DFT results

## a-SiO2 with an OH site density of 4.1 sites/nm², tricarbonyl(trimethylenemethane)ruthenium adsorbed on a full inhibitor layer of methanesulfonic acid (bound by MeSO3H + OH* → CH3SO3* + H2O; 3.4 per nm²), less one molecule per cell,, cell footprint 1.45 nm², gas pressure set to 10 Pa
transition-state theory on rev-vdW-DF2//r2SCAN+rVV10 results
remark: not checked against measurements; one patch of a glass that a learned potential made; the slab has a lower form; with estimated vibrations
log10 of the equilibrium fractional coverage by the intact molecule, ignoring reactions (250 °C): -7.2

## pristine Cu(111), tetrakis(tert-butoxo)hafnium adsorbed on a full inhibitor layer of acetic acid (bound by AcOH → C2H3O2* + ½ H2; 6.7 per nm²), cell footprint 1.48 nm², gas pressure set to 10 Pa
transition-state theory on rev-vdW-DF2//r2SCAN+rVV10 results
remark: not checked against measurements; with estimated vibrations
log10 of the equilibrium fractional coverage by the intact molecule, ignoring reactions (250 °C): -12.3

## bare W(110), MoF6 adsorbed on a full inhibitor layer of acetic acid (bound by AcOH → C2H3O2* + ½ H2; 7.4 per nm²), 1.48 nm² cell, gas at 10 Pa
transition-state theory on optB88-vdW//r2SCAN+rVV10 results
remark: not checked against measurements; each molecule is taken to wait as the bound ion; the adsorbed precursor is ionized, so this holds only at about one per cell; with estimated vibrations
log10 of the equilibrium fractional coverage by the intact molecule, ignoring reactions (400 °C): -0.3

## non-crystalline Si3N4 with 4.3 surface NH2 and 4.3 surface NH per square nanometer, (cyclopentadienyl)tris(dimethylamido)hafnium adsorbed on a full inhibitor layer of 2,2,6,6-tetramethyl-3,5-heptanedione (enol) (bound by Hthd + NH2* → C11H19O2* + NH3; 1.7 per nm²), less one molecule per cell,, cell footprint 1.16 nm², gas pressure set to 10 Pa
transition-state theory on optB88-vdW//r2SCAN+rVV10 results
remark: not checked against measurements; one patch of a glass that a learned potential made; the reference layer relaxed to a lower form; the slab has a lower form; with estimated vibrations
log10 of the equilibrium fractional coverage by the intact molecule, ignoring reactions (250 °C): -4.4